Crystal, Symmetry, Method, Remark, Debye temperature from elastic constants [K]
Be2CuInTe4, "I-42m, #121", PBEsol, -, 248.5
CsKSn2As2, P3m1, r2SCAN, -, 198.2
gamma-MnO2, C2/m, r2SCAN, not the ground state, 619.0
LuO3Sb, "R3m, #160", MACE-MPA-0 (machine-learned potential), -, 290.9